baddeleyite-type HfO2, Ta–La complex (TaHf–LaHf), charge +1, spin 1/2, about C1 symmetry, nucleus: Hf with 7 O at 2.00 to 2.42 Å, 2.09 Å from the atom with the most spin | DD-PBE0 on HSE06 geometries (remark: the isotropic part lacks core polarization) | A_iso(¹⁷⁷Hf) -23.9 MHz | ¹⁷⁷Hf anisotropic hyperfine parameter b (A∥ = a + 2b) -1.01 MHz
ZrHfO4 in Pc, vacancy–La complex (VO–LaHf), polar orthorhombic phase, Hf and Zr in alternate (001) planes, charge 0, spin 1/2, on the O site with 2 Hf and 1 Zr at a mean 2.11 Å, about C1 symmetry, nucleus: Hf with 6 O at 2.03 to 2.22 Å, 3.6 Å from the atom with the most spin | r²SCAN on HSE06 geometries (remark: the isotropic part lacks core polarization) | A_iso(¹⁷⁷Hf) 53.7 MHz | ¹⁷⁷Hf anisotropic hyperfine parameter b (A∥ = a + 2b) 7.99 MHz